First-principles data

We ran r2SCAN+rVV10 shifted to the HSE06 gap on Ba2SmInS5 (space group Cmc21) and found that its static refractive index n(0) is 2.33, its electronic part of the relative permittivity (εel) is 5.42, its refractive index at a wavelength of 589 nm is 2.46, its birefringence Δn at long wavelengths is 0.044, its Δn at 589 nm is 0.054 and its direct absorption onset at α = 1 μm⁻¹ is 2.75 eV.

We ran r2SCAN meta-GGA on the La-Al compound La3Al11 (space group Immm) and found that its ρλ product along the least favorable axis is 28.1 ×10⁻¹⁶ Ω m².